First-principles data

Li<sub>5</sub>NBr<sub>2</sub>(010) surface [Immm], 14.9 Å film / HISS / calculated energy gap: 2.4 eV
D019 WIr<sub>3</sub>, Pb dopant on a W site (Pb<sub>W</sub>), 1 in 6 / r2SCAN+rVV10 / D(E) averaged from about 0.4 eV below to about 0.4 eV above E<sub>F</sub>: 0.464 states/eV per atom
Nb<sub>6</sub>Mo<sub>5</sub>Ge [Immm] / PBEsol / D(E) averaged from about 0.4 eV below to about 0.4 eV above E<sub>F</sub>: 0.627 states/eV per atom / modulus of rigidity (Hill average): 78.81 GPa / Young's modulus E in the Hill approximation: 211.3 GPa / ν<sub>H</sub>: 0.340 / longitudinal wave velocity of the polycrystalline aggregate: 5.878 km/s / polycrystalline transverse sound velocity: 2.891 km/s
post-perovskite magnesium metagermanate [Cmcm], Ag dopant on a Mg site (Ag<sub>Mg</sub>), 1 in 6 / r²SCAN / length of lattice vector a: 2.820 Å / unit-cell parameter b: 9.456 Å / unit-cell parameter c: 7.025 Å / average bond length at the dopant site (8 nearest neighbors): 2.334 Å / change in average atomic volume: 3.031 %
BiRu<sub>2</sub>AlO<sub>6</sub> [R3], neutral Al vacancy (V<sub>Al</sub>), 40-atom cell, from the pure elements / r²SCAN / ΔE<sub>f</sub>: 5.8 eV
BeZnTe2 [I-42d], (110) surface, 8.3 Å film / TM / VBM depth below vacuum: 5.3 eV
AgCuCdSiSe4 [I-4], Bi substituting for Cd, 1 in 4 / HSE06 (remark: doubtful) / net spin magnetic moment per cell: 0.250 μB / maximum atom-resolved spin moment: 0.080 μB
Sc3CoAu2 [P4/mmm] / HSE06 / D(E) averaged from about 0.4 eV below to about 0.4 eV above E<sub>F</sub>: 0.464 states/eV per atom / spin polarisation in the vicinity of the Fermi level: 8.12 % / maximum atom-resolved spin moment: 1.645 μB
TiAgZnIn(110) surface [P4mm], 8.4 Å film / r²SCAN / work function φ: 4.3 eV
In2Sb2Te5S [Cm] / LDA / D(E) averaged from about 0.4 eV below to about 0.4 eV above E<sub>F</sub>: 0.221 states/eV per atom / energy relative to the composition-weighted average of InSbS<sub>3</sub> and InSbTe<sub>3</sub> in their P3m1 forms: 14.91 meV/atom
Co8N [Fm-3m] / PBEsol / mean atomic volume: 10 A^3/atom
BaPt<sub>2</sub>In(10-10) surface [P6<sub>3</sub>/mmc], 8.0 Å film / HSE06 (remark: doubtful) / D(E) averaged from about 0.2 eV below to about 0.2 eV above E<sub>F</sub>: 0.564 states/eV per atom
Sr2ScTaO6 [C2/m] / PBEsol / calculated largest spacing between adjacent energy levels near the Fermi level: 3.425 eV / calculated energy of the lowest unoccupied state relative to the highest occupied state: 3.425 eV
TaMoFe<sub>4</sub>, (10-10) surface slab, about 8 Å thick, with Ru for the outermost Fe / r²SCAN (remark: doubtful) / net magnetization: 1.3 Bohr magnetons per atom
Cs5AuP2 [R-3m] / PBEsol / formation enthalpy: -0.3 eV/atom
ScTiPd<sub>3</sub>Au<sub>4</sub> [Cm] / PET-MAD-S 1.6 (machine-learned potential) / bulk modulus B<sub>0</sub>: 132 GPa
PdHg(001) surface [P2<sub>1</sub>3], 13.0 Å film / HSE12 (remark: doubtful: it includes the strain energy of another functional's geometry) / E<sub>surf</sub>: 0.7 J m⁻²
CrRuIr<sub>6</sub> [P4/mmm], Ag dopant on a Ru site (Ag<sub>Ru</sub>), 1 in 4 / r2SCAN-L (remark: doubtful: it includes the strain energy of another functional's geometry) / ΔE<sub>sub</sub>: 1.2 eV
D022 vanadium trialuminide, W dopant on an Al site (W<sub>Al</sub>) (site 2 of 2), 16.7% W / MS2 / D(E) averaged from about 0.4 eV below to about 0.4 eV above E<sub>F</sub>: 0.588 states/eV per atom
Ag<sub>3</sub>AsO<sub>4</sub> (trisilver arsenate) [P-43n], Ga dopant on an As site (Ga<sub>As</sub>), 1 in 4 / r²SCAN / length of lattice vector a: 6.096 Å / average bond length at the dopant site (4 nearest neighbors): 1.851 Å / change in average atomic volume: -2.104 %
La<sub>2</sub>BiTe [I4<sub>1</sub>/amd], neutral Bi-on-Te antisite (Bi<sub>Te</sub>), 32-atom cell / r²SCAN / mean radial displacement of the defect's first coordination shell (positive outward): -0.013 Å / largest displacement of a host atom: 0.015 Å
MoPd<sub>5</sub> [Cmmm], neutral Pd vacancy (V<sub>Pd</sub>) (site 2 of 3), 36-atom cell, Mo-rich / PET-OMat-S (machine-learned potential) / ΔE<sub>f</sub>: 1.5 eV
ordered MgW<sub>0.5</sub>Mo<sub>0.5</sub>O<sub>3</sub> [R3], Sb dopant on a Mg site (Sb<sub>Mg</sub>) (site 1 of 2), 1 in 8 / PBEsol+DMFT / highest long-lived on-site d-electron moment in the paramagnetic (PM) phase: 2.592 μB / maximum instantaneous local moment of a d shell: 2.817 μB
CsBH<sub>4</sub> (cesium tetrahydridoborate) [F-43m] / HSE06 / length of lattice vector a: 7.382 Å / theoretical density: 2.440 g/cm3 / average nearest-neighbour interatomic distance: 1.547 Å / minimum atomic pair distance r<sub>min</sub>: 1.227 Å [expt.: CsBH4 (Fm-3m): density 2.4 g/cm³]
Li<sub>2</sub>HfF<sub>6</sub> (lithium hexafluorohafnate) [P-31m], neutral N interstitial (N<sub>i</sub>), 27-atom cell, from the pure elements / r²SCAN / ΔE<sub>f</sub>: 6.2 eV
MgZr<sub>2</sub>Ti [P4/mmm] / PBEsol / bulk modulus B<sub>0</sub>: 78 GPa
Cs<sub>2</sub>ReFBr<sub>5</sub>(100) surface [I4mm], 11.2 Å film / PBEsol (remark: not the ground state) / VBM depth below vacuum: 5.3 eV
Ti<sub>2</sub>ZnO [Cmcm] / SevenNet-l3i5 (machine-learned potential) / mean atomic volume: 13 A^3/atom
Au<sub>3</sub>TaSe<sub>3</sub>S [R3m] / PET-OMat-S (machine-learned potential) / modulus of rigidity (Hill average): 13.56 GPa / Young's modulus E in the Hill approximation: 34.97 GPa / maximum zone-centre phonon frequency ω<sub>max</sub> of the modelled cell: 353.8 1/cm / energy relative to the composition-weighted average of Au<sub>3</sub>TaSe<sub>4</sub> and Au<sub>3</sub>TaS<sub>4</sub> in their P-43m forms: -0.001 meV/atom / ν<sub>H</sub>: 0.289 / longitudinal wave velocity of the polycrystalline aggregate: 2.485 km/s
CaTaN<sub>2</sub>(10-10) surface [R-3m], 5.4 Å film / r²SCAN / work function φ: 3.7 eV
Hf<sub>3</sub>CrAl<sub>3</sub>Ge<sub>2</sub> [P31m], neutral interstitial Hf (Hf<sub>i</sub>), 27-atom cell, from the pure elements / AM05 (remark: doubtful: it includes the strain energy of another functional's geometry) / ΔE<sub>f</sub>: 3.9 eV
NiSbTe [P2<sub>1</sub>3] / SevenNet-0 (machine-learned potential) / mean atomic volume: 22 A^3/atom